Calculated properties

When NaNi2AlSe4 (I-42m) is calculated with WC (remark: doubtful: it includes the strain energy of another functional's geometry), the energy of formation is -0.49 eV/atom.
We ran MACE-MPA-0 (machine-learned potential) on TiNbN2 (R-3m) and found that its energy of formation is -1.39 eV/atom.
When In2Ga4SeS5 (Cm) is calculated with vdW-DF3-opt2 (remark: doubtful: it includes the strain energy of another functional's geometry), the energy of formation is -0.63 eV/atom.
When Ti4Ru (R-3m) is calculated with SCAN, the energy of formation is -0.39 eV/atom.